Crystal & Space group & Functional & Remark & Pugh's ductility index (B/G) & v$_l$ [km s⁻¹] & Transverse sound velocity [km s⁻¹] & Debye sound velocity v$_D$ [km s⁻¹] & T$_D$ [K] & Amorphous limit of the lattice thermal conductivity [W/m-K] \\
\hline
Ta2Ga & I4/mcm & r2SCAN & metallic, and in good metals electrons carry most of the heat & 1.55 & 5.16 & 3.04 & 3.37 & 392 & 0.95 \\